Simulation summary

SnHfO$_4$ (space group Cmmm) by r²SCAN -> formation energy -2.81 eV per atom
P4/ncc Sr3SiO5(110) on Cmc21 Si2N2O(100), fit 2 by r²SCAN+rVV10 with HSE06 band edges -> valence offset (film less substrate) 2.90 eV, conduction offset (film less substrate) 1.86 eV
P4/nmm TaMoN(001) on I-4 ZnGa2Te4(100) by r²SCAN+rVV10 (remark: this method failed a lab check: work of separation) -> work of separation 0.750 J/m²
BeS (100) with a TaN (10$\bar{1}$1) [P$\bar{6}$2m] overlayer, fit 2 by r²SCAN+rVV10 (remark: this method failed a lab check: work of separation) -> work of separation 1.56 J/m²
CdBaO$_2$ (space group Pnma) by r²SCAN+rVV10 -> net magnetic moment 0.00 μB per atom
Ge/Si$_{1-x}$Ge$_x$ (x = 0.28125) interface grown on Si(001) by HSE06 + SOC -> electron barrier from the first layer into the second -0.306 eV, hole barrier from the first layer into the second 0.766 eV, calculated first layer's gap 0.455 eV, calculated second layer's gap 0.915 eV
SrO (100) with a Cu$_2$CdGeSe$_4$ (001) overlayer by r²SCAN+rVV10 with HSE06 band edges -> valence offset (film less substrate) 0.703 eV, conduction offset (film less substrate) -3.24 eV
Pm-3m Ti3AlC(110) on F-43m BAs(110) by r²SCAN+rVV10 -> shortest distance across 2.26 Å, interface dipole -0.941 eV
CaCN$_2$ (01$\bar{1}$2) with a cubic C (111) overlayer, fit 2 by r²SCAN+rVV10 -> shortest distance across 1.48 Å
MoP$_2$ (021) with a Gd$_2$BiO$_2$ (103) overlayer by r²SCAN+rVV10 -> work of separation 1.56 J/m², shortest distance across 2.14 Å, contact potential -0.789 eV
ZrS$_2$ (0001) with an InSe (0001) [P$\bar{6}$m2] overlayer by r²SCAN+rVV10 with HSE06 band edges -> valence offset (film less substrate) 1.03 eV, conduction offset (film less substrate) 0.458 eV
Ge (111) with a Cs$_2$P$_3$ (111) overlayer by r²SCAN+rVV10 with HSE06 band edges -> valence offset (film less substrate) -0.530 eV, conduction offset (film less substrate) 0.187 eV
Pnma SrCaSi(100) on Fddd SrN6(113) by r²SCAN+rVV10 -> work of separation 0.417 J/m², shortest distance across 2.46 Å, interface dipole 0.355 eV
hexagonal GaN (10$\bar{1}$0) with a Pt$_3$Si (110) overlayer by r²SCAN+rVV10 (remark: this method failed a lab check: work of separation) -> work of separation 2.46 J/m²
TiO$_2$ (100) [P4$_2$/mnm] with a Ta$_2$B (101) overlayer by r²SCAN+rVV10 (remark: this method failed a lab check: work of separation) -> work of separation 2.43 J/m²
Ni$_2$Si/BP (001) interface by r²SCAN -> interface energy 1.30 J/m²
MoO$_3$ (100) with a SnS$_2$ (0001) overlayer by r²SCAN+rVV10 with HSE06 band edges -> valence offset (film less substrate) 2.13 eV, conduction offset (film less substrate) 1.21 eV
ZnTe (110) with a Sr$_3$BiN (110) overlayer by r²SCAN+rVV10 -> work of separation 0.491 J/m², shortest distance across 2.69 Å, interface dipole -1.65 eV
MgTi$_2$O$_5$ (001) with an InGaAs$_2$ (100) [zincblende (110)] overlayer by r²SCAN+rVV10 with HSE06 band edges -> valence offset (film less substrate) 2.80 eV, conduction offset (film less substrate) -1.09 eV
CdTe (110) with an AgI (110) overlayer by r²SCAN+rVV10 -> work of separation 0.553 J/m², shortest distance across 2.72 Å, interface dipole 0.391 eV
P63/mmc Ta2AlC(0001) on I4/mmm In(101), fit 2 by r²SCAN+rVV10 -> work of separation 3.22 J/m², shortest distance across 2.93 Å, contact potential 1.05 eV
Nb/Ga$_2$AsSb (110) interface by r²SCAN with HSE06 band edges (remark: this method failed a lab check: a barrier's change between two contacts on one III–V crystal; this method failed a lab check: a barrier's change between two nitrides or other such compounds on Si or Ge) -> electron barrier 0.0920 eV, hole barrier 0.320 eV
ScCu2 (space group I4/mmm) by r²SCAN -> net magnetic moment 0.00 μB per atom
YVO$_4$ (110)–Sn (100) interface by r²SCAN+rVV10 -> spacing 2.45 Å
P-3m1 SrMg2Bi2(10-11) on Fm-3m Xe(111) by r²SCAN+rVV10 with HSE06 band edges -> valence offset (film less substrate) 4.81 eV, conduction offset (film less substrate) -1.60 eV
film of amorphous Ca$_2$Sc$_2$O$_5$ on GaN by r²SCAN with hybrid band edges (remark: a learned potential made the glass; this method failed a lab check: barrier for electrons) -> electron barrier 1.50 eV
InSe (0001) [P6$_3$/mmc] with a Rb$_2$S (111) overlayer by r²SCAN+rVV10 -> work of separation 0.192 J/m², shortest distance across 3.42 Å, interface dipole -1.37 eV
Im-3m Nb(100) on Pnna GeAsSe(001) by r²SCAN+rVV10 (remark: this method failed a lab check: work of separation) -> work of separation 3.15 J/m²
SrCaSn (001) with a GaSb (111)A overlayer by r²SCAN+rVV10 -> shortest distance across 2.68 Å
Pnma NiSi(001) on Pnma Ca2SiO4(100) by r²SCAN+rVV10 with HSE06 band edges (remark: this method failed a lab check: a barrier's change between two metals on one substrate) -> electron barrier 1.27 eV, hole barrier 4.66 eV
K (111) with a Li (111) overlayer by r²SCAN+rVV10 -> work of separation 0.485 J/m², shortest distance across 3.64 Å, contact potential 0.644 eV
Zn$_x$Cd$_{1-x}$Te (x = 0.3125)/InSb interface grown on InSb(110) by HSE06 + SOC -> hole barrier from the first layer into the second -0.669 eV, calculated first layer's gap 1.22 eV, calculated second layer's gap 0.0771 eV